P21/c-ZrO2, lattice-matched to the polar phase's (101) plane under +1% biaxial strain, in its own preferred orientation by energy / GGA-PBEsol (remark: not checked against measurements) / pseudocubic lattice parameter, shortest axis 5.039 Å / pseudocubic lattice parameter b_pc, with a_pc ≤ b_pc ≤ c_pc 5.101 Å / longest edge of the pseudocubic cell 5.317 Å
Sc-substituted Pbca Hf0.5Zr0.5O2 (antipolar orthorhombic), Sc/(all cations) = 6.25%, compensating O vacancy site fraction = 1.56%, ε_xx = ε_yy = +1% referred to the polar phase's (111) plane, this phase's own lowest-energy orientation, one SQS realization, Hf15Zr15Sc2O63 / r2SCAN+rVV10 (remark: not checked against measurements) / pseudocubic lattice parameter, shortest axis 5.039 Å / pseudocubic lattice parameter b_pc, with a_pc ≤ b_pc ≤ c_pc 5.104 Å / longest edge of the pseudocubic cell 5.250 Å
monoclinic HfO2, space group P21/c, doped with calcium (3.12% of cation sites) and containing 1.56% compensating oxygen vacancies, ε_xx = ε_yy = +2% referred to the polar phase's (001) plane, this phase's own lowest-energy orientation, one SQS realization, Hf31CaO63 / r²SCAN (remark: not checked against measurements) / pseudocubic lattice parameter, shortest axis 5.134 Å / pseudocubic lattice parameter b_pc, with a_pc ≤ b_pc ≤ c_pc 5.139 Å / longest edge of the pseudocubic cell 5.356 Å
Ti-doped monoclinic Hf0.5Zr0.5O2 (P21/c) with 12.5% of cation sites substituted, ε_xx = ε_yy = 0% referred to the polar phase's (111) plane, this phase's own lowest-energy orientation, one SQS realization, Hf14Zr14Ti4O64 / DFT-LDA (remark: not checked against measurements) / pseudocubic lattice parameter, shortest axis 4.996 Å / pseudocubic lattice parameter b_pc, with a_pc ≤ b_pc ≤ c_pc 5.096 Å / longest edge of the pseudocubic cell 5.316 Å
Sc-doped tetragonal (P42/nmc) Hf0.5Zr0.5O2 with Sc on 12.5% of cation sites and compensating vacancies on 3.12% of O sites, ε_xx = ε_yy = +2% referred to the polar phase's (111) plane, this phase's own lowest-energy orientation, one SQS realization, Hf14Zr14Sc4O62 / r2SCAN+rVV10 (remark: not checked against measurements; the tetragonal cell is distorted, and is tetragonal only on average) / pseudocubic lattice parameter, shortest axis 5.098 Å / pseudocubic lattice parameter b_pc, with a_pc ≤ b_pc ≤ c_pc 5.110 Å / longest edge of the pseudocubic cell 5.177 Å
tetragonal (P42/nmc) HfO2 with Zr on 50% of the cation sites, with the dopants filling adjacent cation planes in turn, normal to the polar phase's b axis, stress-free, Hf16Zr16O64 cell / r2SCAN+rVV10 / pseudocubic lattice parameter, shortest axis 5.064 Å / pseudocubic lattice parameter b_pc, with a_pc ≤ b_pc ≤ c_pc 5.064 Å / longest edge of the pseudocubic cell 5.188 Å
tetragonal (P42/nmc) ZrO2 with In on 6.25% of the cation sites and compensating vacancies on 1.56% of the O sites, clamped to the polar phase's (001) plane at 0% biaxial strain, in its own lowest orientation, one quasi-random Zr30In2O63 cell / GGA-PBEsol (remark: not checked against measurements) / pseudocubic lattice parameter, shortest axis 5.060 Å / pseudocubic lattice parameter b_pc, with a_pc ≤ b_pc ≤ c_pc 5.071 Å / longest edge of the pseudocubic cell 5.257 Å
Pca2₁ Hf0.5Zr0.5O2 with 6.25% Ce on the cation sites, ε_xx = ε_yy = -3% referred to the polar phase's (111) plane, this phase's own lowest-energy orientation, one SQS realization, Hf15Zr15Ce2O64 / DFT-LDA (remark: not checked against measurements) / pseudocubic lattice parameter, shortest axis 4.987 Å / pseudocubic lattice parameter b_pc, with a_pc ≤ b_pc ≤ c_pc 5.004 Å / longest edge of the pseudocubic cell 5.139 Å
monoclinic (P21/c) ZrO2 with Al on 18.8% of the cation sites and compensating vacancies on 4.69% of the O sites, stress-free, one quasi-random Zr26Al6O61 cell / DFT-LDA (remark: not checked against measurements) / pseudocubic lattice parameter, shortest axis 5.017 Å / pseudocubic lattice parameter b_pc, with a_pc ≤ b_pc ≤ c_pc 5.088 Å / longest edge of the pseudocubic cell 5.187 Å
monoclinic Hf0.75Zr0.25O2, space group P21/c, doped with aluminum (12.5% of cation sites) and containing 3.12% compensating oxygen vacancies, fully relaxed, single Hf21Zr7Al4O62 SQS / r²SCAN (remark: not checked against measurements) / pseudocubic lattice parameter, shortest axis 5.099 Å / pseudocubic lattice parameter b_pc, with a_pc ≤ b_pc ≤ c_pc 5.104 Å / longest edge of the pseudocubic cell 5.325 Å
Y/Ta co-substituted HfO2 (monoclinic, P21/c) with cation fractions of 12.5% and 12.5%, respectively, fully relaxed, single Hf24Y4Ta4O64 SQS / DFT-LDA (remark: not checked against measurements) / pseudocubic lattice parameter, shortest axis 5.065 Å / pseudocubic lattice parameter b_pc, with a_pc ≤ b_pc ≤ c_pc 5.166 Å / longest edge of the pseudocubic cell 5.219 Å
tetragonal (P42/nmc) Hf0.5Zr0.5O2 with S on 6.25% of the anion sites, stress-free, one quasi-random Hf16Zr16O60S4 cell / r²SCAN (remark: not checked against measurements; the tetragonal cell is distorted, and is tetragonal only on average) / pseudocubic lattice parameter, shortest axis 5.158 Å / pseudocubic lattice parameter b_pc, with a_pc ≤ b_pc ≤ c_pc 5.181 Å / longest edge of the pseudocubic cell 5.319 Å
monoclinic HfO2, space group P21/c, doped with erbium (6.25% of cation sites) and containing 1.56% compensating oxygen vacancies, ε_xx = ε_yy = -2% referred to the polar phase's (001) plane, this phase's own lowest-energy orientation, one SQS realization, Hf30Er2O63 / r²SCAN (remark: not checked against measurements) / pseudocubic lattice parameter, shortest axis 4.943 Å / pseudocubic lattice parameter b_pc, with a_pc ≤ b_pc ≤ c_pc 5.155 Å / longest edge of the pseudocubic cell 5.389 Å
Gd-substituted Pbca ZrO2 (antipolar orthorhombic), Gd/(all cations) = 6.25%, compensating O vacancy site fraction = 1.56%, ε_xx = ε_yy = -1% referred to the polar phase's (111) plane, this phase's own lowest-energy orientation, one SQS realization, Zr30Gd2O63 / r²SCAN (remark: not checked against measurements) / pseudocubic lattice parameter, shortest axis 5.053 Å / pseudocubic lattice parameter b_pc, with a_pc ≤ b_pc ≤ c_pc 5.116 Å / longest edge of the pseudocubic cell 5.266 Å
Pca2₁ Hf0.5Zr0.5O2 with 6.25% La on cation sites, compensated by vacancies on 1.56% of O sites, ε_xx = ε_yy = -1% referred to the polar phase's (111) plane, this phase's own lowest-energy orientation, one SQS realization, Hf15Zr15La2O63 / GGA-PBEsol (remark: not checked against measurements) / pseudocubic lattice parameter, shortest axis 5.045 Å / pseudocubic lattice parameter b_pc, with a_pc ≤ b_pc ≤ c_pc 5.095 Å / longest edge of the pseudocubic cell 5.244 Å
La/W co-substituted Hf0.5Zr0.5O2 (monoclinic, P21/c) with cation fractions of 12.5% and 6.25%, respectively, fully relaxed, single Hf13Zr13La4W2O64 SQS / HSE (remark: not checked against measurements; the monoclinic phase is strongly distorted) / pseudocubic lattice parameter, shortest axis 5.156 Å / pseudocubic lattice parameter b_pc, with a_pc ≤ b_pc ≤ c_pc 5.224 Å / longest edge of the pseudocubic cell 5.494 Å
La-doped tetragonal (P42/nmc) HfO2 with La on 6.25% of cation sites and compensating vacancies on 1.56% of O sites, ε_xx = ε_yy = -3% referred to the polar phase's (111) plane, this phase's own lowest-energy orientation, one SQS realization, Hf30La2O63 / r²SCAN (remark: not checked against measurements; the tetragonal cell is distorted, and is tetragonal only on average) / pseudocubic lattice parameter, shortest axis 5.091 Å / pseudocubic lattice parameter b_pc, with a_pc ≤ b_pc ≤ c_pc 5.120 Å / longest edge of the pseudocubic cell 5.164 Å
Ti-doped monoclinic ZrO2 (P21/c) with 6.25% of cation sites substituted, ε_xx = ε_yy = +3% referred to the polar phase's (111) plane, this phase's own lowest-energy orientation, one SQS realization, Zr30Ti2O64 / r2SCAN+rVV10 (remark: not checked against measurements) / pseudocubic lattice parameter, shortest axis 4.980 Å / pseudocubic lattice parameter b_pc, with a_pc ≤ b_pc ≤ c_pc 5.153 Å / longest edge of the pseudocubic cell 5.340 Å
6.25 cat.% La-doped tetragonal HfO2 (P42/nmc) with 1.56% compensating plus 3.12% uncompensated vacancies on the O sites, fully relaxed, single Hf30La2O61 SQS / r²SCAN (remark: not checked against measurements; the tetragonal cell is distorted, and is tetragonal only on average) / pseudocubic lattice parameter, shortest axis 5.120 Å / pseudocubic lattice parameter b_pc, with a_pc ≤ b_pc ≤ c_pc 5.125 Å / longest edge of the pseudocubic cell 5.166 Å
Mg-substituted Pbca ZrO2 (antipolar orthorhombic), Mg/(all cations) = 3.12%, compensating O vacancy site fraction = 1.56%, ε_xx = ε_yy = -1% referred to the polar phase's (111) plane, this phase's own lowest-energy orientation, one SQS realization, Zr31MgO63 / DFT-LDA (remark: not checked against measurements) / pseudocubic lattice parameter, shortest axis 4.979 Å / pseudocubic lattice parameter b_pc, with a_pc ≤ b_pc ≤ c_pc 5.025 Å / longest edge of the pseudocubic cell 5.189 Å
monoclinic ZrO2, space group P21/c, doped with lanthanum (12.5% of cation sites) and containing 3.12% compensating oxygen vacancies, ε_xx = ε_yy = +2% referred to the polar phase's (001) plane, this phase's own lowest-energy orientation, one SQS realization, Zr28La4O62 / GGA-PBEsol (remark: not checked against measurements) / pseudocubic lattice parameter, shortest axis 5.219 Å / pseudocubic lattice parameter b_pc, with a_pc ≤ b_pc ≤ c_pc 5.230 Å / longest edge of the pseudocubic cell 5.362 Å
tetragonal (P42/nmc) Hf0.5Zr0.5O2 with Si on 6.25% of the cation sites, clamped to the polar phase's (111) plane at +3% biaxial strain, in its own lowest orientation, one quasi-random Hf15Zr15Si2O64 cell / DFT-LDA (remark: not checked against measurements; the tetragonal cell is distorted, and is tetragonal only on average) / pseudocubic lattice parameter, shortest axis 5.022 Å / pseudocubic lattice parameter b_pc, with a_pc ≤ b_pc ≤ c_pc 5.117 Å / longest edge of the pseudocubic cell 5.164 Å
Ni-substituted Pbca HfO2 (antipolar orthorhombic), Ni/(all cations) = 9.38%, compensating O vacancy site fraction = 4.69%, fully relaxed, single Hf29Ni3O61 SQS / r2SCAN+rVV10 (remark: not checked against measurements; an electronic state is unsure) / pseudocubic lattice parameter, shortest axis 4.997 Å / pseudocubic lattice parameter b_pc, with a_pc ≤ b_pc ≤ c_pc 5.065 Å / longest edge of the pseudocubic cell 5.171 Å
yttrium and titanium co-doped monoclinic Hf0.5Zr0.5O2 (P21/c) on 12.5% and 6.25% of cation sites respectively, with 3.12% of O sites vacant for charge compensation, fully relaxed, single Hf13Zr13Y4Ti2O62 SQS / r²SCAN (remark: not checked against measurements) / pseudocubic lattice parameter, shortest axis 5.178 Å / pseudocubic lattice parameter b_pc, with a_pc ≤ b_pc ≤ c_pc 5.225 Å / longest edge of the pseudocubic cell 5.309 Å